Calculated properties

| Crystal | Space group | Case | Method | Remark | Result |
|---|---|---|---|---|---|
| gas-phase dissociative electron attachment e⁻ + ZnMe(hfac) → Zn(hfac)⁻ + CH3 | - | hfac: hexafluoroacetylacetonato | ωB97M-V//ωB97X-D3(BJ) | not checked against measurements | reaction threshold energy from thermochemistry at 0 K 0.79 eV |
| amorphous InGaZnO4 of low density (4.75 g/cm³) | - | Ga atom (with a share of the trapped electrons; neighbours O at 1.89, 1.90 and 2.03 Å; nearest metal In at 2.71 Å; 2.91 Å from the defect) at an O vacancy holding one H (charge -1; as H on metal; the missing O was bonded to 2 Ga and 1 Zn; nearest metals Zn at 1.7 Å, Ga at 1.7 Å, Ga at 2.9 Å, Ga at 3.5 Å and In at 3.8 Å) | DFT (r2SCAN) | a learned potential made the glass; metals trap two of the electrons, and in HSE06 such forms are almost never as stable as charge +1 | ns(defect) − ns(no defect) within the same atom's sphere 0.12 |
| w-AlN | - | Zr_{Al} center, charge state +1 | DFT (r2SCAN) | such values missed their lab check, which had only other elements | initial-state chemical shift of the Al 2p binding energy with respect to the defect-free host, averaged over 3 atoms located 3.1 Å from the center of the defect 0.56 eV; initial-state chemical shift of the Al 2p binding energy with respect to the defect-free host, averaged over 7 atoms located 3.2 Å from the center of the defect 0.50 eV; initial-state Al 2p core-level binding energy shift relative to the pristine crystal for an atom 4.9 Å from the defect center 0.61 eV |
| perovskite SrZrO3 | - | (110) film at +2% biaxial strain, space group Pnma, pseudocubic axes a ≤ b | r2SCAN+rVV10 | not checked against measurements | a 4.105 Å; lattice parameter b 4.105 Å; lattice constant c 4.182 Å; volume per formula unit 70.43 Å³; average M–X–M angle between connected octahedra 156.1 °; maximum absolute deviation of the lattice angles α, β, γ from 90° 2.2 ° |
| bare W(110) | - | C atom (in C2H6N; bonded to 3 H and N; one of 2 alike) of reacted Ta(NMe2)5 (split into C8H24N4Ta (on W) and C2H6N (on W)), coverage 0.88 per nm² | RPBE ΔSCF on r2SCAN+rVV10 geometries | its lab check passed, but had no case like this; other products may be lower | C 1s BE (vs. EF, one-point calibration to experiment) 285.60 eV |
| Cu₂ScAl | Fm-3m, no. 225 | J ∥ [10-1] on (111), single crystal, Fuchs-Sondheimer-type diffuse surfaces with p = 0 | r2SCAN + a Boltzmann size-effect model | not checked against measurements; its bulk resistivity comes from a calculation that missed its lab check | resistivity at 295 K for a film thickness of 5 nm 30.1 μΩ cm; resistivity at 295 K for a film thickness of 10 nm 21.7 μΩ cm; resistivity at 295 K for a film thickness of 20 nm 17.2 μΩ cm |
| AlAs | F-43m, no. 216 | Ge_Al at the (111) intrinsic stacking fault, charge state +1 | HSE06 on r2SCAN geometries | not checked against measurements | dopant segregation energy at the site closest to the fault plane, taken from the side of the polar fault with the lower dopant energy, negative values meaning segregation is favored 0.040 eV; dopant segregation energy at the most favorable site near the fault, taken from the side of the polar fault with the lower dopant energy, negative values meaning segregation is favored 0.014 eV |
| sphalerite-type Al₀.₆₇Sc₀.₃₃N with Gd occupying 4.17% of the cation sublattice | - | cell and ions relaxed to zero stress, single Al₃₀Sc₁₆Gd₂N₄₈ SQS cell | DFT (PBEsol) | not checked against measurements | lattice constant a 4.570 Å |
| V₂N | P-31m, no. 162 | Hᵢ diffusion, slowest axis [001], without tunneling correction | r2SCAN + harmonic transition-state theory | not checked against measurements; reaching this path from the most stable site may cost more | log₁₀ D (D in m²/s) at 100 °C -23.9; log₁₀ D (D in m²/s) at 400 °C -15.8; log₁₀ D (D in m²/s) at 800 °C -12.1; activation energy for diffusion from the Arrhenius slope at 400 °C 1.33 eV; log10 of the diffusion pre-exponential factor D0 (m²/s) at 400 °C -5.9 |
| gaseous TaF(NH2) | - | name: amidofluorotantalum | B2GP-PLYP-D3(BJ)//ωB97X-D3(BJ) | not checked against measurements; a ground state's spin is unsure | vertical detachment energy (VDE) of the anion 1.04 eV |
| exchange reaction Ir(acac)(CO)₂ (g) + BCl₃ (g) → IrCl(CO)₂ (g) + BCl₂OC(CH₃)(CHC(CH₃)(O)) (g) | - | acac: acetylacetonate | PBE0-D3(BJ)//ωB97X-D3(BJ) | not checked against measurements | singlet TS enthalpy at 298 K with respect to the isolated reactants (step 1 of 2) -1.0 kJ mol⁻¹ |
| HfSiO₄ | I4₁/amd, no. 141 | N_{O} center, minimum-energy configuration at every charge state | DFT (r2SCAN) | not checked against measurements | relaxation volume for q = -1, EF at the VBM 3.3 Å³; relaxation volume in charge state -1 with the Fermi level at the conduction band minimum -0.7 Å³; dE_f/dε_∥ ((001) biaxial strain, tension positive, charge state -1, EF = E_VBM) -46 meV/%; strain derivative of the defect formation energy for uniaxial stress along [100] (tensile strain positive), charge state -1, EF at the VBM, minimum over defect orientations -23 meV/%; maximum strain derivative of the defect formation energy over orientations, uniaxial tension along [100], charge state -1, Fermi level at the VBM -20 meV/% |
| Ga2O3 | C2/m | β-gallia-type structure, axes b < c < a, β = 104°, in compression along [100], other stresses relaxed | DFT (r2SCAN) | - | [010] lateral strain at a longitudinal compressive strain of 10% 1.0 %; [010] lateral strain at a longitudinal compressive strain of 12% 0.2 % |
| Si–Si bond-breaking reaction of NH₄⁺/F⁻ with SiH(SiH₃)₂-SiH₃, a cluster model for silicon, in water | - | extra explicit H2O: 3, etchant: 1 mol/L, preassociated, mechanism: associative | ωB97M-V/SMD//B3LYP-D4 | this method missed its lab check | G(reactant complex) − G(separated reactants) at 25 °C 23.4 kJ mol⁻¹; Gibbs energy of activation Δ‡G for TS1 measured from the isolated reactants (formation of the Si-F bond, 25 °C) 69.7 kJ mol⁻¹; G_rel of the 1st intermediate (adduct, T = 25 °C, referenced to separated reactants) 59.9 kJ mol⁻¹; Gibbs energy of the second transition state relative to the separated reactants (Si-O forms and Si-Si breaks, 25 °C) 118.7 kJ/mol; free energy of intermediate 2, with the bond cleaved and a new group on the centre, relative to the isolated reactants at 25 °C 112.6 kJ mol⁻¹; G(TS3, H transfer) − G(isolated reactants) at 25 °C 113.4 kJ mol⁻¹ |
| clean (110) facet of Mo | - | diethylzinc adsorbed on a full inhibitor layer of aniline (bound by aniline → C6H6N* + ½ H2; 2.6 per nm²), less one molecule per cell,, lateral cell area 1.54 nm², under 10 Pa of gas | transition-state theory on optB88-vdW//r2SCAN+rVV10 | not checked against measurements; with estimated vibrations | log10 of the equilibrium fractional coverage by the intact molecule at 250 °C, ignoring reactions 0.0 |
| Ru(PhEt)(chd) adsorbed on Ru(0001) precovered with 5.0 O per nm² | - | 1.59 nm² cell, PhEt: ethylbenzene, chd: 1,3-cyclohexadiene | r2SCAN+rVV10//rev-vdW-DF2 | the same calculation in rev-vdW-DF2 missed its lab check on clean surfaces | binding energy to the surface (negative if bound) -2.22 eV; ΔΔE_ads vs. clean surface (positive = weaker binding) 0.18 eV |
| SiMe4 adsorbed on hydroxylated bixbyite Y2O3(111), with 3.1 bridging OH per nm² | - | 0.52 intact molecules per nm² | rev-vdW-DF2//r2SCAN+rVV10 | not checked against measurements | ΔE_ads (negative means binding) -0.47 eV |
| near-interface Si dangling bond with three O back-bonds at SiO₂/Si-strained Si₀.₇₅Ge₀.₂₅(110) | - | 4.3 Å into the amorphous SiO2 from interface 2, total charge 0, reaction: Si• + NH3 → Si-NH2 + H | r2SCAN + transition-state theory with a kT/h prefactor | one path at one site in one model; the bonds that change differ from those named; an end point may not be fully relaxed; the products have a lower arrangement; not checked against measurements | log10 k_−1 (k_−1 in s⁻¹, reverse step, ZPE-corrected) at 125 °C 9.3; log10 k_−1 (k_−1 in s⁻¹, reverse step, ZPE-corrected) at 400 °C 11.0 |
| bare Pt(111) | - | MoCl5 adsorbed on a full inhibitor layer of acetylacetone (enol) (bound by Hacac → C5H7O2* + ½ H2; 2.4 per nm²), 1.67 nm² cell, gas at 10 Pa | transition-state theory on rev-vdW-DF2//r2SCAN+rVV10 | not checked against measurements; with estimated vibrations | log10 of the equilibrium fractional coverage by the intact molecule at 400 °C, ignoring reactions -9.6 |
| 4H-SiC(0001) slab whose top-layer Si atoms are each capped with a single H | - | etch step (*C)3SiH + Br(g) → (*C)3Si• + HBr(g) (Br• taking H), computational cell spanning 0.98 nm² in the surface plane | HSE06-D3(BJ)//r2SCAN+rVV10 | not checked against measurements; on the hexagonally stacked one of this polytype's two terraces; without the halogen atom's spin-orbit coupling | ΔE_ads prior to reaction (< 0 when bound) -0.60 eV; reaction energy from separated reactants to separated products 0.02 eV |
| lithium–rhenium neutral-atom pair in isolation | - | most stable electronic state found, E = 0 for the dissociated atoms | scalar-relativistic PBE0 | not checked against measurements; lacks spin-orbit coupling, which matters here | interaction energy at a separation of 2.2 Å -0.388 eV |
| gas-phase reaction AsH2(NHtBu) → AsH + tBuNH2 | - | - | PBE0-D3(BJ) | not checked against measurements; the products need a change of spin | Δ‡H at 298 K (one step) 175.8 kJ mol⁻¹; entropy of activation at 298 K and 1 bar (one step) 1 J/(mol K) |
| one Pd atom on a free-standing pristine TaS₂ monolayer with the trigonal prismatic 1H structure | - | where the adatom comes to rest | rev-vdW-DF2 | the same calculation in r2SCAN+rVV10 missed its lab check | distance from the sheet's mid-plane 2.82 Å |
| one N atom replacing one O atom in amorphous In-Ga oxide (In:Ga atomic ratio 1:2) | - | charge -1, as a nitride ion, with N bonded to Ga at 1.97 Å, Ga at 1.99 Å, Ga at 2.06 Å, In at 2.20 Å | DFT (r2SCAN) | a learned potential made the glass | largest harmonic vibrational wavenumber with only the defect atoms free to move 588 cm^-1; Bader charge on that N atom -1.59 e |
| [Fe(C₂H₃O₂)(OH)(H₂O)₄]⁺ dissolved in water | - | octahedral, sextet, ligand bound by 1 carboxyl O; ligand, in any protonation state: acetate | B3LYP-D4/C-PCM with no outer waters | - | O-H bond distance (most positive H) 0.972 Å; zero-point energy correction 423.5 kJ mol⁻¹; Fe coordination number 6 |
| amorphous gallium-zinc oxide (1:1 Ga:Zn) | - | O atom (bonded to 1 Ga and 2 Zn; to 2 Ga and 2 Zn without the defect; 2.00 Å from the defect) at interstitial H (charge +1; as a hydroxyl; nearest metals Zn at 2.4 Å, Zn at 2.4 Å, Zn at 2.5 Å, Ga at 2.6 Å and Ga at 2.7 Å) | HSE06 on r2SCAN geometries | such values missed their lab check; a learned potential made the glass; includes a lasting rearrangement of the glass; the sign means little, as η is near 1 | nuclear quadrupole coupling constant C_Q of ¹⁷O -3.02 MHz |
| adsorbed SiF₃ on the Si-terminated (011) surface of MnP-type RhSi (axis convention b < a < c) | - | - | r2SCAN+rVV10//rev-vdW-DF2 | the same calculation in rev-vdW-DF2 missed its lab check | E_f [HF(g)/SiH₄(g)/H₂(g) reference] -5.19 eV |
| InP (space group F-43m) doped with 6.1×10²⁰ cm⁻³ Sn occupying 3.12% of the In sublattice | - | non-SOC calculation, ordered array of charge-neutral dopants, undoped r2SCAN+rVV10 cell parameters | DFT (r2SCAN) | not checked against measurements; the sampled k-points may miss some valleys | penetration of the Fermi level into the conduction band of the impurity-free host with as many electrons in a uniform positive background 0.919 eV |
| nitrogen–silicon neutral-atom pair in isolation | - | lowest electronic state obtained, classical binary collision, repulsive part of the potential only, silicon on nitrogen at rest, incident energy in the lab frame | scalar-relativistic r2SCAN | not checked against measurements; the basis may hold a barely bound electron too tightly | nuclear stopping cross section per target atom at a projectile energy of 9015 eV 624 eV Å² |
| InP | F-43m | twin lamella three spacings thick on (111), both faces together | LDA on r2SCAN geometries | - | potential energy offset for electrons across the fault, cation-face side minus anion-face side 0.016 eV |
| amorphous SiO₂ with 4.1 OH groups/nm² | - | Si atom (in C5H15N2Si; bonded to 2 N and C, and to O of the surface) of the adsorbed product of the step O-H* + SiMe2(NMe2)2 → O-SiMe(NMe2)2* + CH4, surface concentration Γ = 0.69 nm⁻² | HSE06 ΔSCF on r2SCAN+rVV10 geometries | not checked against measurements; one small patch, and a learned potential made the glass; the surface is metastable, as it has a lower form; the product may have lower forms | Si 2p3/2 core-electron binding energy shift (ΔCEBE) relative to Si attached to 2 N and 2 C in gaseous (Me2N)2SiMe2 1.12 eV |
| amorphous Al₂O₃ with 7.2 OH/nm² | - | reaction O-H* + GeCl4 → O-GeCl3* + HCl, cell footprint 1.11 nm² | HSE06-D3(BJ)//r2SCAN+rVV10 | r2SCAN+rVV10 missed its lab check on barriers; includes a surface proton's move; one patch of a glass that a learned potential made; the slab has a lower form | activation barrier relative to the adsorbed state 0.33 eV |